Computed values

| Formula | Symmetry | Theory | AFQMC atomization energy per atom [eV atom⁻¹] | Fraction of the cohesive energy due to electron correlation [%] | experimental value |
|---|---|---|---|---|---|
| molybdenum dinitride | P-6m2, #187 | AFQMC on cohesion (with the RPA's size correction) | 5.76 | 79 | - |
| gallium fluoride | R-3c, #167 | AFQMC on cohesion (with the RPA's size correction) | 4.25 | 29 | cohesive energy 4.35 eV per atom (heats of formation) |
| Y$_2$LiO$_2$N | R3m, #160 | AFQMC on cohesion (with the RPA's size correction) | 6.18 | 33 | - |
| cubic antiperovskite Ca$_3$PN | - | AFQMC on cohesion (with the RPA's size correction) | 3.87 | 43 | - |
| MgCN2 | R-3m | AFQMC on cohesion (with the RPA's size correction) | 5.40 | 38 | - |
| NaBe4N3 | Cmcm | AFQMC on cohesion (with the RPA's size correction) | 4.77 | 31 | - |
| BeLi$_2$GeO$_4$ | C222$_1$, #20 | AFQMC on cohesion (with the RPA's size correction) | 5.14 | 32 | - |
| Mg$_2$BaO$_3$ | Immm, #71 | AFQMC on cohesion (with the RPA's size correction) | 5.12 | 34 | - |